Calculated properties

PBEsol gives a (100)-oriented surface of CrNTi (P4/nmm) (7.3 Å film) (remark: doubtful) a surface energy γ of 3.29 J m⁻². rev-vdW-DF2 predicts that a (110)-oriented surface of CuPd₂Ta (P4/mmm) (8.0 Å film) (remark: doubtful: it includes the strain energy of another functional's geometry) has a surface energy γ of 2.20 J m⁻². MACE-MPA-0 (machine-learned potential) predicts that a neutral Mg interstitial in Mg5Y3 (Cmmm) (32-atom cell, Y-rich) has a formation enthalpy of 1.87 eV. r2SCAN predicts that AsIrTe (Pca2₁) has a hole effective mass mh* harmonically averaged over directions of 0.345 m_0. HSE06 predicts that a thin film exposing the (0001) face of Ag₃Ga₂ (about 11 Å thick, with In for the outermost Ga) (remark: doubtful) has a N(E) within ~0.2 eV of EF of 0.185 states/eV per atom. r²SCAN+rVV10 gives a (100)-oriented surface of AuCu₂Zn (I-4m2) (9.4 Å film) (remark: doubtful) a N(E) within ~0.2 eV of EF of 0.248 states/eV per atom. r2SCAN predicts that Mo₃V₄ (R-3m) has an a of 4.281 Å and a c of 18.72 Å. LDA gives the Ag(Ca)⁰ defect in AgCa₂F₈La (I4/mmm) (24-atom cell, from the pure elements) (remark: doubtful: it includes the strain energy of another functional's geometry) a formation enthalpy of 9.14 eV. LDA gives the (010) surface of Hg3Se2Te (Cc) (6.7 Å film) (remark: doubtful: it includes the strain energy of another functional's geometry) a surface energy γ of 0.29 J m⁻². EAM (force field) predicts that Mo₈Ta₃W (Immm) (remark: without LO-TO splitting) has a top zone-centre optical mode of 265 cm-1. MS1 gives the N(C) defect (next to 2 Ta and 4 Ti) in C₄Ta₃Ti₅ (Cm) (1 in 8) a N(E) within ~0.4 eV of EF of 0.614 states/eV per atom. N12 predicts that the Ir(Cu) defect (site 2 of 2) in famatinite-type AsCu₃Se₄ (1 in 12) has a N(E) within ~0.4 eV of EF of 0.393 states/eV per atom.